First-principles data

We ran r²SCAN+rVV10 on CdCuAgGeSe₄ in I4̄, tetragonal and found that its silver phonon band centre is 78 1/cm, its copper phonon band centre is 123 1/cm, its cadmium phonon band centre is 92 1/cm, its germanium phonon band centre is 192 1/cm and its selenium phonon band centre is 153 1/cm.